Calculated properties

compound	space group	system	theory	remark	result
niobium oxytrifluoride	Cmcm, #63	for T = 300 K	r2SCAN+rVV10	-	frequency at which the normalised accumulated lattice thermal conductivity reaches 50% 94 cm⁻¹; frequency at which the normalised accumulated lattice thermal conductivity reaches 90% 372 cm⁻¹
Cu1 Ga1 Te4 Zn2	I4̄2m, #121	-	r2SCAN and r2SCAN+rVV10	signs depend on the cell's orientation	ionic Pockels coefficient r63 -0.25 pm/V; ionic Pockels coefficient r41 -0.07 pm/V
hexagonal La2O2S	P-3m1	electrons	r2SCAN + spin-orbit coupling	-	S (600 K, doping 1e+18 cm⁻³) -713 μV/K; S (600 K, doping 1e+19 cm⁻³) -515 μV/K; S (600 K, doping 1e+20 cm⁻³) -323 μV/K; S (600 K, doping 1e+21 cm⁻³) -156 μV/K
Sc3 Se2 Si1	C2/c, #15	-	r2SCAN meta-GGA	-	root-mean-square displacement of selenium atoms along a at 298 K 0.078 Å; root-mean-square displacement of selenium atoms along b at 298 K 0.077 Å; rms vibrational amplitude of selenium in the c direction at 298 K 0.079 Å
CsAlMo2O8	P-3m1	-	r2SCAN meta-GGA	-	nearest-neighbour Mo–O distance 1.72 Å; nearest-neighbour Al–O distance 1.89 Å; nearest-neighbour Cs–O distance 3.29 Å
NaCl-type erbium arsenide	-	n-type conduction	r2SCAN + spin-orbit coupling	The undoped crystal's own electrons and holes change the coefficient by 10 μV/K or more up to 10²⁰ per cm³ at 300 K, up to 10²¹ at 600 K and up to 10²¹ at 900 K, and the second set's often at heavier doping and lower temperature too. Those values hang on the overlap, and on giving electrons and holes the same relaxation time. r2SCAN can close a real gap. In the DFT code and without spin-orbit coupling, HSE06 gives these bands no gap	S (900 K, doping 1e+18 cm⁻³) -19 μV/K; S (900 K, doping 1e+19 cm⁻³) -19 μV/K; S (900 K, doping 1e+20 cm⁻³) -22 μV/K; S (900 K, doping 1e+21 cm⁻³) -35 μV/K
Al3 As1 Se3	Cm, #8	-	r2SCAN+rVV10 and r2SCAN	-	largest longitudinal component of the piezoelectric stress tensor in any direction 0.20 C/m²; highest longitudinal piezoelectric charge constant d 2.7 pC/N; max. shear d coefficient 4.9 pC/N; hydrostatic piezoelectric strain coefficient (magnitude) 2.0 pC/N; effective g_33 along the optimum direction 35.8 mV m/N; max. thickness-mode k² 0.6 %
Al1 Ba1 F1 O4 Sr2	I4/mcm, #140	valence-band holes	r2SCAN + spin-orbit coupling	-	S (300 K, doping 1e+18 cm⁻³) 673 μV/K; S (300 K, doping 1e+19 cm⁻³) 475 μV/K; S (300 K, doping 1e+20 cm⁻³) 280 μV/K; S (300 K, doping 1e+21 cm⁻³) 112 μV/K
cubic perovskite BaNbO₃	-	-	r2SCAN meta-GGA	-	plasma energy ħω_p 4.7 eV; root-mean-square Fermi velocity 0.68 ×10⁶ m/s; Allen–Dynes logarithmically averaged phonon energy 38 meV; coupling-weighted RMS phonon energy 48 meV; EPC constant λ × second moment of the phonon energy ⟨ω²⟩ 470 meV²; λ-weighted median phonon energy 46 meV
As1 K1 Zn1	P6₃/mmc, #194	-	HSE06 hybrid DFT	-	optical dielectric constant 7.51; refractive index n 2.74; optical anisotropy Δn 0.932; reflectance R (hν < E_g) 0.217; electronic polarisability 12.6 Å³ per formula unit
LaFe3(BO3)4	R32	-	r2SCAN+U	-	constant-volume specific heat capacity at 298 K 0.588 J/(g K)
Ba1 O5 Sm2 Zn1	Pnma, #62	-	r2SCAN meta-GGA	-	F_vib(50 K) 49 meV per atom; F_vib(100 K) 46 meV per atom; F_vib(200 K) 33 meV per atom; F_vib(298 K) 11 meV per atom; F_vib(600 K) -97 meV per atom; F_vib(1000 K) -297 meV per atom